Task: estimate the DD-PBE0 result for hydrogen interstitial defect in amorphous In-Ga-Zn oxide of metal composition In:Ga:Zn = 1:1:2 (EF = E_CBM, μ = ½E(H2)) (remark: a learned potential made the glass; the activation energy is too high, to judge by measurements).
Answer: SD over samples of E_f,min + Em,LR, q = +1 0.10 eV

Q: What does DD-PBE0 give for hydrogen interstitial defect in amorphous In-Sn-Zn oxide of metal composition In:Sn:Zn = 3:1:2 (EF = E_CBM, μ = ½E(H2)) (remark: a learned potential made the glass; the activation energy is too high, to judge by measurements on In-Ga-Zn oxides)?
A: The SD over samples of E_f,min + Em,LR, q = +1 is 0.11 eV.